First-principles data

At the PBEsol+DMFT level, tetragonal CoPt8 in I4/mmm shows a largest lasting moment of a d shell in the paramagnet of 1.808 μB and a largest instantaneous moment of a d shell of 2.013 μB.
At the PET-OMAD-S (machine-learned potential) level, orthorhombic Ba2Ru4Ge2AsP in Amm2 shows a bulk modulus of 73 GPa.
According to TPSSh, NaCrTiS4 in Cm has a theoretical band gap of 0.97 eV.
At the PBEsol+SOC level, tetragonal LuScTi4Co6 in I4/mmm (at a pressure of 7.5 GPa) shows a theoretical band gap of 0.00 eV.